DFT results

pyridine adsorbed on GaAs(100)-(2×2), ending in As-S pairs (coverage 0.78 per nm², intact) was studied in r2SCAN+rVV10, where its shortest bond from adsorbate N to surface As equals 2.23 Å.